Simulation summary

compound  space group  system  theory  remark  result
PdPtSbI  P3m1  -  PBE  -  electronic density of states near the Fermi level (within about 0.2 eV) 0.412 states/eV per atom; mean Fermi speed 5.170 10⁵ m/s
Sb  -  thin film exposing the (0001) face, thickness of about 15 Å, with substitution of the outermost Sb by Sn  LDA  -  electronic density of states near the Fermi level (within about 0.2 eV) 0.687 states/eV per atom
TiWO4  I-4m2  (100) facet, 7.8 Å thick film  r2SCAN  -  electronic density of states near the Fermi level (within about 0.2 eV) 0.143 states/eV per atom
NiCu3  Pmmm  (110) surface, 8.3 Å film  PBEsol  doubtful  electronic density of states near the Fermi level (within about 0.2 eV) 0.643 states/eV per atom
Zr3Al  -  thin film exposing the (0001) face, thickness of about 10 Å, with substitution of the outermost Zr by Hf  r2SCAN  -  electronic density of states near the Fermi level (within about 0.2 eV) 1.321 states/eV per atom
pyrite-type PdSe2  -  (001) facet, 6.3 Å thick film  LDA  -  electronic density of states near the Fermi level (within about 0.2 eV) 0.265 states/eV per atom
PtNiGe2  P21/m  (010) facet, 5.5 Å thick film  PBE  -  electronic density of states near the Fermi level (within about 0.2 eV) 0.558 states/eV per atom
Ti  Fm-3m  (001) facet, 18.3 Å thick film  PBE  -  electronic density of states near the Fermi level (within about 0.2 eV) 1.832 states/eV per atom
MoGeSi  Cmcm  -  PW91  doubtful  electronic density of states near the Fermi level (within about 0.2 eV) 0.139 states/eV per atom
Sc2Ni2In  P4/mbm  (100) facet, 3.5 Å thick film  PBEsol  doubtful  electronic density of states near the Fermi level (within about 0.2 eV) 0.782 states/eV per atom
SnGeSe4  P2/m  -  PBE  doubtful  electronic density of states near the Fermi level (within about 0.2 eV) 0.133 states/eV per atom
LaIrGe3  I4mm  (100) facet, 4.4 Å thick film  PBEsol  doubtful  electronic density of states near the Fermi level (within about 0.2 eV) 0.645 states/eV per atom
NbWMo  Fmm2  -  LDA  -  electronic density of states near the Fermi level (within about 0.2 eV) 0.497 states/eV per atom; mean Fermi speed 7.890 10⁵ m/s
Fe3Co  -  thin film exposing the (010) face, film thickness ~8 Å, {110}-oriented with respect to the parent cubic axes  PBE  -  electronic density of states near the Fermi level (within about 0.2 eV) 0.882 states/eV per atom; degree of spin polarisation around EF -49.02 %; largest local magnetic moment (spin contribution) 2.755 Bohr magnetons
Pt2GeSi  P21/m  (010) surface, 5.5 Å film  PBE  -  electronic density of states near the Fermi level (within about 0.2 eV) 0.447 states/eV per atom
PbBi  P4/mmm  (110) surface, 12.5 Å film  PW91  doubtful  electronic density of states near the Fermi level (within about 0.2 eV) 0.605 states/eV per atom